Computed values

Rb3CuO2 [P21/c] by DFT-r2SCAN -> mean Bader charge (Rb) 0.78 e, mean Bader charge (Cu) 0.34 e, mean Bader charge (O) -1.34 e
tetragonal Sr2MnPt3Ge4 [No. 115] by DFT-r2SCAN -> mean Bader charge (Sr) 1.42 e, mean Bader charge (Mn) 0.62 e, mean Bader charge (Pt) -1.18 e, mean Bader charge (Ge) 0.03 e
monoclinic Y4Nb2Sn3C3 [No. 15] by DFT-r2SCAN -> mean Bader charge (Y) 1.65 e, mean Bader charge (Nb) 1.32 e, mean Bader charge (Sn) -1.02 e, mean Bader charge (C) -2.06 e
cubic MgVO2 [No. 227] by r²SCAN+U -> mean Bader charge (Mg) 1.75 e, mean Bader charge (V) 1.45 e, mean Bader charge (O) -1.60 e
tetragonal PrAs [No. 123] by r²SCAN+rVV10 -> mean Bader charge (Pr) 1.41 e, mean Bader charge (As) -1.41 e
tachyhydrite (CaMg2Cl6·12H2O) by r²SCAN+rVV10 -> mean Bader charge (Ca) 1.60 e, mean Bader charge (Mg) 1.79 e, mean Bader charge (O) -1.28 e, mean Bader charge (H) 0.62 e, mean Bader charge (Cl) -0.78 e
ZrCoCu [Cmcm] by DFT-r2SCAN -> mean Bader charge (Zr) 1.47 e, mean Bader charge (Co) -1.02 e, mean Bader charge (Cu) -0.45 e
tetragonal Ce2CdO2Se2 [No. 137] by DFT-r2SCAN -> mean Bader charge (Ce) 2.03 e, mean Bader charge (Cd) 0.76 e, mean Bader charge (O) -1.32 e, mean Bader charge (Se) -1.09 e
monoclinic K3NpO4(O2)2 [No. 14] by DFT-r2SCAN -> mean Bader charge (K) 0.88 e, mean Bader charge (Np) 2.88 e, mean Bader charge (O) -0.69 e
tetragonal BaPdInGe2 [No. 107] by DFT-r2SCAN -> mean Bader charge (Ba) 1.25 e, mean Bader charge (Pd) -0.72 e, mean Bader charge (In) 0.05 e, mean Bader charge (Ge) -0.29 e
orthorhombic Ti2PtAl [No. 71] by DFT-r2SCAN -> mean Bader charge (Ti) 1.14 e, mean Bader charge (Pt) -2.78 e, mean Bader charge (Al) 0.50 e
Y3ScTe4 [Cmmm] by r²SCAN+rVV10 -> mean Bader charge (Y) 1.63 e, mean Bader charge (Sc) 1.49 e, mean Bader charge (Te) -1.59 e
Sc2HfZr4 [R3m] by DFT-r2SCAN -> mean Bader charge (Sc) 0.99 e, mean Bader charge (Hf) -0.17 e, mean Bader charge (Zr) -0.41 e
Zr2Co3Cu4 [Fmmm] by DFT-r2SCAN -> mean Bader charge (Zr) 1.59 e, mean Bader charge (Co) -0.44 e, mean Bader charge (Cu) -0.47 e
monoclinic NaMoP2O7 [No. 14] by r²SCAN+U -> mean Bader charge (Na) 0.91 e, mean Bader charge (Mo) 2.13 e, mean Bader charge (P) 3.89 e, mean Bader charge (O) -1.54 e
tetragonal GeO2 [No. 119] by DFT-r2SCAN -> mean Bader charge (Ge) 2.55 e, mean Bader charge (O) -1.27 e
tetragonal NbPt2Zn [No. 123] by DFT-r2SCAN -> mean Bader charge (Nb) 1.24 e, mean Bader charge (Pt) -0.91 e, mean Bader charge (Zn) 0.58 e
Sr2RhPdAl6 [R-3m] by DFT-r2SCAN -> mean Bader charge (Sr) 1.35 e, mean Bader charge (Rh) -4.52 e, mean Bader charge (Pd) -3.67 e, mean Bader charge (Al) 0.92 e
tetragonal Ti5NbSb2 [No. 115] by DFT-r2SCAN -> mean Bader charge (Ti) 0.73 e, mean Bader charge (Nb) -0.32 e, mean Bader charge (Sb) -1.67 e
NpSnBr6 [P-31c] by r²SCAN+U -> mean Bader charge (Np) 2.17 e, mean Bader charge (Sn) 1.26 e, mean Bader charge (Br) -0.57 e
orthorhombic ScCrSi [No. 62] by DFT-r2SCAN -> mean Bader charge (Sc) 1.53 e, mean Bader charge (Cr) 0.29 e, mean Bader charge (Si) -1.82 e
monoclinic Ge(PO4)(OH) [No. 14] by DFT-r2SCAN -> mean Bader charge (Ge) 2.70 e, mean Bader charge (H) 0.65 e, mean Bader charge (P) 3.92 e, mean Bader charge (O) -1.45 e
tetragonal SrBi2Cu2O4Se2 [No. 139] by r²SCAN+rVV10 -> mean Bader charge (Sr) 1.62 e, mean Bader charge (Bi) 1.82 e, mean Bader charge (Cu) 0.45 e, mean Bader charge (O) -1.23 e, mean Bader charge (Se) -0.61 e
tetragonal La2Co3PtAs4 [No. 115] by DFT-r2SCAN -> mean Bader charge (La) 1.56 e, mean Bader charge (Co) -0.01 e, mean Bader charge (Pt) -0.82 e, mean Bader charge (As) -0.57 e